Relaxed structures from a DFT study of these cases:
- isopropoxodimethylaluminium adsorbed on a full inhibitor layer of butanethiol (bound by BuSH → C4H9S* + ½ H2; 6.1 per nm²) on bare W(110)
- the reaction AlMe2(OiPr) → AlMe(OiPr)* + Me* (AlMe2(OiPr) = isopropoxodimethylaluminium) at a full inhibitor layer of butanethiol (bound by BuSH → C4H9S* + ½ H2; 6.1 per nm²) on bare W(110)
- the reaction AlMe2(OiPr) → AlC4H10O* + CH3* (AlMe2(OiPr) = isopropoxodimethylaluminium) at a full inhibitor layer of butanethiol (bound by BuSH → C4H9S* + ½ H2; 6.1 per nm²) on bare W(110)
- the reaction [C4H9S]* + AlMe2(OiPr) → Me* + [C4H9S]AlMe(OiPr) (AlMe2(OiPr) = isopropoxodimethylaluminium) at a full inhibitor layer of butanethiol (bound by BuSH → C4H9S* + ½ H2; 6.1 per nm²) on bare W(110)
- isopropoxodimethylaluminium adsorbed on a full inhibitor layer of butanethiol (bound by BuSH → C4H9S* + ½ H2; 6.1 per nm²), less one molecule per cell, on bare W(110)
- the reaction AlMe2(OiPr) → AlMe(OiPr)* + Me* (AlMe2(OiPr) = isopropoxodimethylaluminium) at a full inhibitor layer of butanethiol (bound by BuSH → C4H9S* + ½ H2; 6.1 per nm²), less one molecule per cell, on bare W(110)
- the reaction [C4H9S]* + AlMe2(OiPr) → Me* + [C4H9S]AlMe(OiPr) (AlMe2(OiPr) = isopropoxodimethylaluminium) at a full inhibitor layer of butanethiol (bound by BuSH → C4H9S* + ½ H2; 6.1 per nm²), less one molecule per cell, on bare W(110)
- the reaction AlMe2(OiPr) → AlC4H10O* + CH3* (AlMe2(OiPr) = isopropoxodimethylaluminium) at a full inhibitor layer of butanethiol (bound by BuSH → C4H9S* + ½ H2; 6.1 per nm²), less one molecule per cell, on bare W(110)

They can include metastable forms and reference structures, such as a clean host or a free molecule. Learned potentials proposed many of the starting structures, and made any amorphous part.

A slab (AlC41H94OS9W84), relaxed in r2SCAN+rVV10 with the first 42 atoms held:
230
Lattice="12.9382 0 0 -5.9863 11.47 0 0 0 32.5" pbc="T T F"
W 3.862 0.273 6
W 11.586 0.819 6
W 6.373 1.365 6
W 1.159 1.912 6
W 8.883 2.458 6
W 3.669 3.004 6
W -1.545 3.55 6
W 6.179 4.096 6
W 0.965 4.643 6
W 8.69 5.189 6
W 3.476 5.735 6
W -1.738 6.281 6
W 5.986 6.827 6
W 0.772 7.374 6
W 8.497 7.92 6
W 3.283 8.466 6
W -1.931 9.012 6
W 5.793 9.558 6
W 0.579 10.104 6
W -4.635 10.651 6
W 3.09 11.197 6
W 0 0 8.235
W 7.724 0.546 8.235
W 2.51 1.092 8.235
W 10.235 1.639 8.235
W 5.021 2.185 8.235
W -0.193 2.731 8.235
W 7.531 3.277 8.235
W 2.317 3.823 8.235
W 10.042 4.37 8.235
W 4.828 4.916 8.235
W -0.386 5.462 8.235
W 7.338 6.008 8.235
W 2.124 6.554 8.235
W -3.09 7.101 8.235
W 4.635 7.647 8.235
W -0.579 8.193 8.235
W 7.145 8.739 8.235
W 1.931 9.285 8.235
W -3.283 9.832 8.235
W 4.441 10.378 8.235
W -0.772 10.924 8.235
W 8.878 2.466 10.45
W 3.684 2.997 10.443
W -4.624 10.651 10.447
W 3.857 0.275 10.45
W 11.588 0.819 10.484
W 6.383 1.354 10.453
W 1.164 1.911 10.494
W -1.545 3.557 10.499
W 6.171 4.102 10.458
W 0.971 4.639 10.492
W 8.692 5.186 10.458
W 3.472 5.74 10.503
W -1.75 6.287 10.453
W 5.988 6.83 10.476
W 0.752 7.362 10.484
W 8.49 7.92 10.455
W 3.276 8.449 10.474
W -1.925 9.011 10.453
W 5.792 9.563 10.495
W 0.577 10.097 10.466
W 3.103 11.205 10.49
W 7.713 0.551 12.619
W 2.517 1.098 12.623
W 5.018 2.167 12.636
W -0.206 2.708 12.612
W 7.524 3.265 12.63
W 10.037 4.368 12.629
W 4.851 4.899 12.625
W -3.098 7.097 12.624
W -0.593 8.203 12.636
W 7.16 8.746 12.613
W -3.278 9.822 12.634
W 4.391 10.29 12.629
W -0.789 10.925 12.644
W 2.349 3.784 12.732
W 7.338 5.995 12.657
W 2.118 6.603 12.678
W 1.886 9.289 12.666
W 10.2 1.636 12.771
W -0.429 5.481 12.776
W 4.637 7.612 12.8
W -5.965 11.436 12.761
S 11.242 0.229 14.44
S 0.671 4.106 14.444
S 9.054 3.06 14.525
S -1.568 6.878 14.525
S 6.59 7.365 14.533
S 0.797 10.636 14.486
S -4.148 11.096 14.522
S 4.251 3.434 14.556
S 3.336 6.795 14.754
H 3.696 0.588 15.723
H 6.905 1.241 15.727
H 6.269 3.987 15.745
H 2.482 8.888 15.697
H 9.082 5.113 15.795
H 8.486 8.11 15.824
H -1.428 8.924 15.798
H 10.63 4.255 15.934
H 0.062 7.971 15.948
C 7.276 0.236 15.952
H 8.369 0.255 15.951
C 2.63 0.531 15.964
H 2.223 1.546 15.956
C 5.215 4.139 15.997
C 9.543 4.139 15.986
H 5 5.21 16.005
C -1.03 7.923 15.99
C 3.209 8.141 16.024
C 7.41 8.146 16.016
H 4.195 8.615 16.032
H 7.096 9.193 16.022
H -0.205 0.954 16.137
C 11.65 0.828 16.155
H 11.185 1.814 16.208
C 1.056 4.69 16.17
H 2.146 4.762 16.186
H 0.646 5.7 16.202
H 0.918 2.811 17.213
H -0.564 3.748 17.237
H 7.34 6.368 17.218
H -2.641 7.271 17.249
H -3.181 10.268 17.221
H 5.668 10.405 17.179
C 0.718 11.14 17.236
H -0.378 11.15 17.184
H 4.131 11.242 17.239
H 5.125 2.421 17.287
H 3.695 3.428 17.334
H 7.989 3.39 17.26
C 4.791 3.465 17.286
C 9.079 3.508 17.284
C 0.527 3.831 17.294
C -1.546 7.326 17.285
H 5.897 7.352 17.31
C 6.992 7.408 17.272
H 1.004 10.085 17.328
C -3.635 11.266 17.261
C 5.215 11.397 17.284
H 9.482 2.491 17.37
H -1.199 6.29 17.379
H 1.811 7.285 17.426
C 2.877 7.535 17.38
H -4.714 11.097 17.366
H 3.41 6.581 17.49
H 3.946 0.702 18.39
H 6.857 1.478 18.399
H 9.049 5.321 18.448
H -1.472 9.152 18.423
H 2.755 9.408 18.446
C 7.173 0.432 18.474
H 8.269 0.456 18.486
C 2.865 0.553 18.482
H 2.431 1.56 18.49
C 5.313 4.19 18.523
H 6.405 4.257 18.479
C 9.486 4.318 18.512
H 10.572 4.471 18.496
H 4.955 5.226 18.503
C -1.106 8.122 18.511
H 8.597 8.105 18.533
H -0.013 8.199 18.514
H 4.322 8.642 18.508
C 11.589 0.538 18.632
C 0.932 4.434 18.64
C 7.502 8.061 18.553
C 3.247 8.435 18.552
H 7.166 9.104 18.581
H -0.263 0.685 18.652
H 11.157 1.544 18.702
H 2.025 4.507 18.685
H 0.566 5.466 18.694
H 0.797 2.622 19.828
C 4.882 3.522 19.822
H -0.679 3.586 19.82
C 0.413 3.647 19.834
C 9.082 3.654 19.823
H 7.376 6.294 19.808
H 5.933 7.303 19.842
C 7.026 7.33 19.801
C -1.58 7.51 19.823
H 5.606 10.176 19.802
H -2.993 10.314 19.815
C 5.171 11.178 19.833
C -3.434 11.315 19.793
H -0.418 11.271 19.797
C 0.675 11.294 19.775
H 5.262 2.499 19.89
H 9.533 2.662 19.919
H 3.791 3.468 19.882
H 7.999 3.523 19.885
H -1.19 6.496 19.948
H -2.671 7.447 19.865
C 2.895 7.816 19.898
H 1.025 10.265 19.891
H 4.084 11.062 19.863
H -4.513 11.193 19.936
H 3.382 6.844 20.019
H 1.817 7.652 19.987
H 7.001 0.394 20.643
H 2.946 0.397 20.651
H 5.236 4.071 20.698
H 9.397 4.247 20.686
H 7.38 7.809 20.715
H -1.249 8.103 20.68
H 3.207 8.453 20.729
H 11.468 0.17 20.772
H 0.709 4.111 20.778
H -4.167 9.318 21.686
H 11.637 2.327 21.775
H 2.813 2.734 21.838
C -0.983 2.196 22.813
C -4.014 9.189 22.758
Al 0.84 1.532 22.937
C 2.454 2.625 22.866
H -3.139 8.552 22.907
H -2.946 11.029 22.989
H 2.284 3.638 23.241
H 8.049 8.687 23.174
O -4.983 11.327 23.188
H 11.245 1.511 23.282
H -1.089 3.174 23.291
H 3.277 2.191 23.44
C -3.83 10.539 23.428
C -3.61 10.402 24.926
H -2.734 9.787 25.14
H -4.485 9.936 25.386
H -3.462 11.382 25.385

A slab (AlC41H94OS9W84), relaxed in r2SCAN+rVV10 with the first 42 atoms held:
230
Lattice="12.9382 0 0 -5.9863 11.47 0 0 0 32.5" pbc="T T F"
W 3.862 0.273 6
W 11.586 0.819 6
W 6.373 1.365 6
W 1.159 1.912 6
W 8.883 2.458 6
W 3.669 3.004 6
W -1.545 3.55 6
W 6.179 4.096 6
W 0.965 4.643 6
W 8.69 5.189 6
W 3.476 5.735 6
W -1.738 6.281 6
W 5.986 6.827 6
W 0.772 7.374 6
W 8.497 7.92 6
W 3.283 8.466 6
W -1.931 9.012 6
W 5.793 9.558 6
W 0.579 10.104 6
W -4.635 10.651 6
W 3.09 11.197 6
W 0 0 8.235
W 7.724 0.546 8.235
W 2.51 1.092 8.235
W 10.235 1.639 8.235
W 5.021 2.185 8.235
W -0.193 2.731 8.235
W 7.531 3.277 8.235
W 2.317 3.823 8.235
W 10.042 4.37 8.235
W 4.828 4.916 8.235
W -0.386 5.462 8.235
W 7.338 6.008 8.235
W 2.124 6.554 8.235
W -3.09 7.101 8.235
W 4.635 7.647 8.235
W -0.579 8.193 8.235
W 7.145 8.739 8.235
W 1.931 9.285 8.235
W -3.283 9.832 8.235
W 4.441 10.378 8.235
W -0.772 10.924 8.235
W -4.621 10.647 10.443
W 3.855 0.276 10.454
W 11.598 0.817 10.488
W 6.376 1.355 10.458
W 1.157 1.919 10.492
W 8.876 2.464 10.453
W 3.674 3.004 10.471
W -1.564 3.542 10.481
W 6.17 4.098 10.459
W 0.967 4.63 10.474
W 8.69 5.188 10.46
W 3.472 5.742 10.496
W -1.743 6.276 10.468
W 5.984 6.834 10.479
W 0.767 7.37 10.465
W 8.489 7.917 10.452
W 3.281 8.454 10.475
W -1.925 9.003 10.452
W 5.792 9.56 10.488
W 0.58 10.098 10.467
W 3.104 11.208 10.489
W 7.714 0.543 12.621
W 2.529 1.084 12.625
W 7.528 3.268 12.622
W 10.035 4.367 12.643
W 4.846 4.903 12.617
W -3.1 7.1 12.636
W -0.591 8.197 12.628
W 7.153 8.747 12.618
W -3.285 9.816 12.641
W 4.399 10.295 12.636
W -0.783 10.913 12.641
W 5.018 2.171 12.664
W -0.187 2.785 12.673
W -0.411 5.475 12.652
W 7.339 6 12.664
W 2.1 6.557 12.667
W 1.896 9.288 12.665
W -5.961 11.438 12.701
W 10.211 1.646 12.764
W 2.311 3.796 12.759
W 4.633 7.623 12.799
S 11.289 0.232 14.416
S 9.075 3.007 14.51
S -1.517 6.766 14.471
S 0.793 10.619 14.489
S 4.347 3.51 14.575
S 6.623 7.363 14.557
S -4.017 11.109 14.563
S 1.046 2.961 14.745
S 3.317 6.783 14.743
H 4.024 0.215 15.685
H 6.739 1.21 15.745
H 0.051 4.958 15.738
H 8.531 8.334 15.682
H -1.195 8.806 15.748
H 3.475 9.037 15.663
H 6.372 3.915 15.824
C 7.232 0.252 15.943
H 8.314 0.397 15.892
H 10.786 3.987 15.906
H 9.324 4.995 15.855
C 2.977 0.31 15.987
H 2.72 1.37 16.044
C 9.695 3.975 15.992
C 5.325 4.168 16.016
C 0.88 4.302 16.012
H 1.806 4.882 15.951
H 5.207 5.253 15.986
H 0.105 7.615 16.01
C -0.978 7.757 15.968
C 3.015 8.109 16.009
C 7.506 8.136 16.008
H 1.935 8.264 16.06
H -0.118 0.68 16.167
C 11.729 0.722 16.153
H 11.428 1.769 16.209
H 7.004 9.097 16.158
H 8.158 6.441 17.165
C 7.422 7.25 17.24
C -1.652 7.272 17.235
H -2.729 7.469 17.183
H -2.924 10.032 17.24
H 5.414 10.316 17.168
H -0.276 10.915 17.219
C 0.806 11.087 17.247
H 4.034 11.397 17.2
H 9.513 2.286 17.308
H 4.959 2.493 17.314
H 8.113 3.332 17.288
C 9.208 3.338 17.278
C 4.778 3.575 17.301
H 3.687 3.696 17.312
H -1.544 6.184 17.315
H 6.447 6.755 17.274
C 3.574 7.617 17.334
H 4.668 7.679 17.311
H 1.268 10.1 17.344
C -3.342 11.046 17.271
C 5.127 11.369 17.263
C 0.71 3.687 17.392
H 3.336 6.552 17.447
H -4.43 10.917 17.353
H 1.409 2.85 17.511
H -0.293 3.254 17.49
H 4.222 0.491 18.422
H 8.225 0.686 18.441
H 6.653 1.44 18.389
H 1.976 5.07 18.436
H 0.303 5.57 18.352
H -1.201 9.02 18.412
C 3.144 0.317 18.507
C 7.152 0.467 18.463
H 2.687 1.313 18.531
H -2.111 4.052 18.502
C 9.73 4.055 18.52
H 6.454 4.169 18.524
C 0.947 4.699 18.505
H 9.439 5.11 18.473
H 5.117 5.294 18.535
H 0.03 7.786 18.458
C -1.054 7.936 18.473
C 7.625 8.031 18.536
H 1.951 8.313 18.546
C 3.044 8.366 18.549
H -4.342 8.538 18.516
H 3.295 9.428 18.467
C 11.573 0.457 18.614
C 5.36 4.226 18.551
H 6.876 8.834 18.578
H 12.668 0.403 18.668
H 11.328 1.524 18.654
C 9.233 3.437 19.82
C 4.837 3.603 19.838
H 8.278 6.382 19.793
H 6.544 6.663 19.828
C 7.514 7.163 19.782
C -1.619 7.404 19.782
H -2.696 7.572 19.85
H -2.658 10.074 19.831
C -3.15 11.049 19.802
C 4.975 11.22 19.815
C 0.812 11.267 19.785
H 3.883 11.25 19.778
H 9.554 2.396 19.913
H 5.083 2.539 19.894
H 8.141 3.449 19.869
H 3.747 3.691 19.895
C 0.704 4.125 19.895
H -1.45 6.328 19.878
C 3.572 7.804 19.86
H 4.662 7.857 19.902
H 5.273 10.17 19.854
H 1.341 10.317 19.894
H -4.224 10.875 19.906
H -0.258 11.055 19.851
H -0.328 3.79 20.025
H 3.293 6.751 19.974
H 1.357 3.271 20.099
H 7.066 0.429 20.635
H 0.911 4.905 20.641
H -1.154 7.891 20.642
H 3.167 0.145 20.675
H 11.272 0.22 20.75
H 9.61 3.98 20.69
H 5.255 4.092 20.721
H 7.631 7.754 20.694
H 3.182 8.349 20.723
H 0.385 0.413 21.676
H 2.292 1.854 22.288
H -1.698 4.976 22.348
H 3.24 4.497 22.531
H 2.548 6.119 22.488
C 0.825 0.341 22.671
H -4.457 10.978 22.678
H -0.828 6.435 22.824
C 1.508 1.647 23.036
O 0.542 2.68 23.004
Al 0.709 4.373 22.952
C 2.498 5.153 22.996
C -0.955 5.373 23.045
H 0.025 0.133 23.386
H -1.399 5.301 24.043
H 2.831 5.325 24.025
H 2.906 0.777 24.447
C 2.162 1.575 24.407
H 2.661 2.517 24.647
H 1.402 1.382 25.168

A slab (C36H81S9W84), relaxed in r2SCAN+rVV10 with the first 42 atoms held:
210
Lattice="12.9382 0 0 -5.9863 11.47 0 0 0 27.5" pbc="T T F"
W 3.862 0.273 6
W 11.586 0.819 6
W 6.373 1.365 6
W 1.159 1.912 6
W 8.883 2.458 6
W 3.669 3.004 6
W -1.545 3.55 6
W 6.179 4.096 6
W 0.965 4.643 6
W 8.69 5.189 6
W 3.476 5.735 6
W -1.738 6.281 6
W 5.986 6.827 6
W 0.772 7.374 6
W 8.497 7.92 6
W 3.283 8.466 6
W -1.931 9.012 6
W 5.793 9.558 6
W 0.579 10.104 6
W -4.635 10.651 6
W 3.09 11.197 6
W 0 0 8.235
W 7.724 0.546 8.235
W 2.51 1.092 8.235
W 10.235 1.639 8.235
W 5.021 2.185 8.235
W -0.193 2.731 8.235
W 7.531 3.277 8.235
W 2.317 3.823 8.235
W 10.042 4.37 8.235
W 4.828 4.916 8.235
W -0.386 5.462 8.235
W 7.338 6.008 8.235
W 2.124 6.554 8.235
W -3.09 7.101 8.235
W 4.635 7.647 8.235
W -0.579 8.193 8.235
W 7.145 8.739 8.235
W 1.931 9.285 8.235
W -3.283 9.832 8.235
W 4.441 10.378 8.235
W -0.772 10.924 8.235
W 3.86 0.266 10.447
W 8.88 2.475 10.439
W 3.684 2.993 10.444
W 11.587 0.83 10.491
W 6.382 1.354 10.452
W 1.167 1.914 10.493
W -1.534 3.566 10.494
W 6.166 4.099 10.456
W 0.972 4.64 10.495
W 8.698 5.203 10.486
W 3.466 5.723 10.496
W -1.744 6.283 10.457
W 5.992 6.833 10.457
W 0.754 7.361 10.491
W 8.492 7.925 10.467
W 3.276 8.453 10.468
W -1.928 8.994 10.472
W 5.782 9.582 10.467
W 0.579 10.092 10.469
W -4.631 10.646 10.456
W 3.096 11.202 10.475
W 7.738 0.546 12.598
W 2.522 1.096 12.629
W 5.03 2.158 12.622
W -0.192 2.706 12.619
W 7.558 3.238 12.649
W 4.856 4.922 12.638
W 7.281 5.923 12.636
W -0.598 8.201 12.646
W 7.103 8.725 12.62
W -3.242 9.864 12.635
W 4.405 10.297 12.632
W 10.223 1.627 12.693
W 2.351 3.78 12.748
W 10.05 4.374 12.663
W 2.131 6.608 12.687
W 4.634 7.645 12.681
W 1.893 9.292 12.671
W -0.784 10.924 12.655
W -0.423 5.491 12.778
W -3.101 7.11 12.763
W -5.934 11.44 12.763
S 11.255 0.281 14.413
S 7.997 7.41 14.376
S 4.169 3.397 14.511
S 0.674 4.112 14.458
S 0.825 10.672 14.487
S -4.119 11.099 14.533
S 9.038 3.205 14.574
S -1.468 6.854 14.625
S 3.475 6.931 14.714
H 7.016 1.377 15.547
H 3.736 0.542 15.728
H -1.327 9.021 15.733
H 2.515 8.971 15.671
C 7.397 0.392 15.834
H 8.489 0.402 15.774
H 6.037 4.197 15.752
H 0.226 8.167 15.794
H 8.232 5.058 15.87
C 2.674 0.488 15.985
H -0.187 1.142 16.046
H 2.274 1.505 16.006
C 4.979 4.159 16.007
C -0.85 8.062 15.956
C 3.292 8.272 15.989
H 4.244 8.808 15.985
C 11.686 0.91 16.107
H 2.19 4.896 16.111
H 4.597 5.18 16.061
H 11.127 1.843 16.182
C 8.613 4.081 16.169
C 1.113 4.731 16.165
H 0.622 5.703 16.218
C 8.341 7.657 16.162
H -4.194 8.672 16.198
H 9.142 6.955 16.395
H 7.79 3.491 16.584
H -2.364 4.743 16.743
H 6.278 8.001 16.69
C 7.157 7.485 17.092
H 5.945 10.497 17.119
H 5.121 2.369 17.201
H 1.188 2.845 17.199
C 9.749 4.153 17.161
H 6.889 6.425 17.157
H -3.144 10.195 17.198
H 4.32 11.153 17.207
H -0.187 11.438 17.196
C 0.909 11.402 17.183
C 5.379 11.43 17.238
H 10.137 3.143 17.336
C 4.685 3.374 17.267
H -0.351 3.674 17.348
C 0.732 3.834 17.322
C 3.005 7.645 17.344
H 1.173 10.348 17.318
C -3.577 11.2 17.27
H 3.603 3.228 17.364
H 1.97 7.284 17.376
C -1.179 7.556 17.35
H -4.658 11.058 17.395
H -0.73 6.568 17.507
H 3.635 6.755 17.473
H -2.258 7.413 17.453
C 7.455 0.745 18.348
H 8.55 0.763 18.282
H 7.133 1.789 18.254
H -1.151 9.495 18.282
H 4.061 0.507 18.408
H 6.293 4.232 18.405
H 9.008 5.779 18.363
C -0.71 8.506 18.449
H 0.373 8.646 18.373
H 2.702 9.518 18.372
C 2.973 0.431 18.5
H 2.609 1.463 18.521
C 5.21 4.098 18.503
C 9.296 4.733 18.499
H 4.79 5.111 18.525
C 7.513 8.031 18.482
C 3.268 8.59 18.508
H 4.321 8.887 18.483
H 7.395 9.12 18.478
C 11.695 0.618 18.579
H -0.176 0.869 18.601
H 11.167 1.577 18.636
C 1.202 4.45 18.643
H 2.274 4.666 18.576
H 8.579 7.86 18.678
H 8.391 4.208 18.825
H 0.717 5.425 18.775
H -1.644 5.078 19.262
H 5.628 7.515 19.426
C 10.356 4.622 19.583
C 6.698 7.412 19.608
C 7.031 0.188 19.702
H 6.913 6.344 19.697
H 5.942 0.139 19.786
H 5.314 2.377 19.822
H 1.461 2.624 19.793
C 4.891 3.384 19.809
H 10.557 3.574 19.817
C -1.064 8.013 19.845
H -3.02 10.166 19.802
H 5.863 10.279 19.775
H 1.423 10.642 19.844
H 4.275 11.041 19.825
C -3.378 11.198 19.8
C 5.348 11.243 19.792
H -0.136 3.344 19.947
H 3.812 3.288 19.949
C 0.927 3.574 19.858
H -2.14 7.844 19.943
H 1.859 7.758 19.934
C 2.928 7.972 19.857
H -4.463 11.169 19.94
H 3.457 7.024 19.999
H -0.567 7.066 20.07
H 7.403 0.801 20.526
H 10.046 5.115 20.507
H 6.921 7.882 20.569
H -0.767 8.735 20.61
H 3.043 0.235 20.665
H 11.609 0.28 20.72
H 5.292 3.926 20.668
H 3.199 8.631 20.686
H 1.242 4.068 20.78

A slab (AlC41H94OS9W84), relaxed in r2SCAN+rVV10 with the first 42 atoms held:
230
Lattice="12.9382 0 0 -5.9863 11.47 0 0 0 32.5" pbc="T T F"
W 3.862 0.273 6
W 11.586 0.819 6
W 6.373 1.365 6
W 1.159 1.912 6
W 8.883 2.458 6
W 3.669 3.004 6
W -1.545 3.55 6
W 6.179 4.096 6
W 0.965 4.643 6
W 8.69 5.189 6
W 3.476 5.735 6
W -1.738 6.281 6
W 5.986 6.827 6
W 0.772 7.374 6
W 8.497 7.92 6
W 3.283 8.466 6
W -1.931 9.012 6
W 5.793 9.558 6
W 0.579 10.104 6
W -4.635 10.651 6
W 3.09 11.197 6
W 0 0 8.235
W 7.724 0.546 8.235
W 2.51 1.092 8.235
W 10.235 1.639 8.235
W 5.021 2.185 8.235
W -0.193 2.731 8.235
W 7.531 3.277 8.235
W 2.317 3.823 8.235
W 10.042 4.37 8.235
W 4.828 4.916 8.235
W -0.386 5.462 8.235
W 7.338 6.008 8.235
W 2.124 6.554 8.235
W -3.09 7.101 8.235
W 4.635 7.647 8.235
W -0.579 8.193 8.235
W 7.145 8.739 8.235
W 1.931 9.285 8.235
W -3.283 9.832 8.235
W 4.441 10.378 8.235
W -0.772 10.924 8.235
W 6.381 1.364 10.436
W 6.171 4.087 10.432
W 0.948 4.64 10.439
W -1.744 6.292 10.428
W 5.797 9.569 10.449
W 3.865 0.275 10.476
W 11.576 0.823 10.487
W 1.163 1.915 10.515
W 8.869 2.451 10.461
W 3.67 2.995 10.478
W -1.564 3.536 10.479
W 8.693 5.21 10.484
W 3.468 5.72 10.505
W 5.978 6.835 10.503
W 0.791 7.37 10.469
W 8.499 7.921 10.482
W 3.292 8.462 10.476
W -1.922 8.999 10.465
W 0.589 10.11 10.469
W -4.625 10.647 10.476
W 3.09 11.2 10.459
W 7.718 0.557 12.632
W 5.051 2.208 12.589
W 10.049 4.413 12.615
W -0.45 5.411 12.577
W 7.284 5.923 12.605
W 2.098 6.525 12.643
W -0.575 8.244 12.627
W -3.239 9.877 12.617
W 4.479 10.351 12.612
W 0.065 0.012 12.695
W -0.218 2.735 12.654
W 7.519 3.283 12.653
W 2.268 3.779 12.732
W 4.824 4.926 12.715
W 4.637 7.643 12.732
W 7.104 8.739 12.708
W 1.925 9.21 12.694
W -0.751 10.92 12.67
W 2.53 1.069 12.767
W 10.171 1.614 12.772
W -3.049 7.129 12.811
S 8.131 7.288 14.419
C 5.376 9.117 14.367
S 11.874 1.346 14.501
S 3.589 2.69 14.47
S 9.07 3.241 14.524
S 1.004 5.109 14.462
H 1.377 8.256 14.54
H 4.947 10.182 14.543
S -4.263 10.946 14.548
S 6.514 0.101 14.736
S 4.211 6.185 14.673
H 6.426 9.316 14.687
S -1.435 7.473 14.765
Al 2.779 10.792 14.817
C 2.052 8.921 15.138
H 4.925 8.568 15.192
H 6.171 2.404 15.479
H 2.842 8.266 15.5
H -0.559 9.511 15.676
H 8.526 5.131 15.816
H -2.292 9.547 15.798
C 6.541 1.49 15.944
H 0.349 2.73 15.867
H -1.327 3.29 15.865
H 6.11 7.038 15.933
C -0.689 2.413 15.977
C 9.239 4.338 16.026
H 3.596 4.503 15.974
H 10.245 4.767 16.015
H 1.077 6.934 16.011
H -3.873 8.691 16.021
C -1.421 8.913 15.958
H 1.402 9.218 15.969
H 3.266 0.428 16.102
H 7.611 1.61 16.11
C 8.227 8.016 16.138
C 2.193 0.253 16.186
H 1.676 1.207 16.166
C 3.781 3.462 16.216
C 1.168 5.862 16.167
C 5.328 6.328 16.17
H 7.323 8.617 16.24
H 5.79 5.345 16.292
H 4.845 3.341 16.413
H 2.197 5.651 16.438
O 3.431 11.174 16.405
H -0.805 5.713 17.003
H 5.578 9.78 17.005
H -0.295 0.748 17.235
H 4.785 1.147 17.157
C 5.871 1.061 17.233
H 10.964 1.195 17.151
C 11.973 1.608 17.23
H 1.901 3.244 17.239
H 7.851 3.3 17.226
H 0.177 4.292 17.247
C 0.211 5.375 17.229
H 9.336 6.558 17.243
H 4.18 7.783 17.237
H 9.453 2.609 17.287
C 8.905 3.558 17.282
C 8.4 7.107 17.334
H 3.075 9.351 17.304
H -5.181 10.549 17.343
C 2.958 3.013 17.4
H 3.586 6.173 17.407
H 7.598 6.368 17.356
C 4.508 6.752 17.375
H -0.422 7.694 17.365
C -1.262 8.383 17.373
H -3.523 10.006 17.405
C -4.145 10.894 17.406
H 0.084 11.468 17.356
H 3.032 1.945 17.529
C 3.544 10.318 17.526
H -2.128 7.786 17.662
C 5.003 10.055 17.891
H 0.017 9.858 18.224
H -1.67 10.285 18.321
H 5.46 10.932 18.338
H 6.199 2.861 18.383
C -0.975 9.449 18.427
H 7.467 1.682 18.499
C 6.384 1.786 18.47
C -0.808 2.399 18.521
H -1.493 3.247 18.493
H 0.909 6.951 18.539
H 1.743 10.965 18.517
H 0.195 2.829 18.562
C 9.155 4.32 18.579
H 3.406 4.759 18.565
H 10.157 4.761 18.551
H 8.466 5.154 18.623
C 0.674 5.882 18.6
C 8.393 7.93 18.626
H -3.692 8.603 18.604
H 7.516 8.585 18.618
H 5.072 9.246 18.619
C 2.053 0.168 18.723
H 1.453 1.079 18.713
C 3.449 3.681 18.689
C 5.207 6.624 18.721
H 6.067 7.29 18.738
C 2.808 10.894 18.722
H 3.093 0.497 18.775
H 4.504 3.448 18.823
H 1.62 5.399 18.842
H 5.607 5.608 18.833
H 9.164 0.427 18.947
H -1.274 6.122 19.521
H 2.948 10.268 19.608
C -0.317 5.64 19.73
H 10.928 1.121 19.817
H 4.715 1.275 19.773
C 5.806 1.255 19.773
C 11.905 1.602 19.8
H 9.475 2.549 19.811
H 3.858 7.952 19.786
H 6.114 0.222 19.939
H -0.289 0.817 19.919
H 1.628 3.495 19.885
C 8.977 3.516 19.86
H -0.507 4.577 19.878
C 4.298 6.958 19.899
C -0.995 8.943 19.864
C 2.699 3.299 19.962
H 3.47 6.252 19.987
C 8.448 7.177 19.95
H -5.23 10.396 19.964
C -4.235 10.846 19.989
H 7.922 3.333 20.069
H 7.622 6.475 20.074
H 9.377 6.614 20.057
H -0.155 8.277 20.061
H -1.91 8.389 20.087
H -3.511 10.046 20.144
H 2.821 2.246 20.212
H 6.145 1.843 20.629
H -0.931 9.772 20.572
H -0.971 2.252 20.677
H 9.39 4.057 20.716
H 0.056 6.042 20.674
H 3.077 3.881 20.807
H 4.848 6.944 20.843
H 8.399 7.891 20.776
H 1.798 0.031 20.863
